Computed values

When Ge2Si5C in #6 is calculated with DFT (PBE), the lattice parameter a is 6.466 Å, the lattice parameter b is 3.708 Å and the c-axis length is 6.508 Å.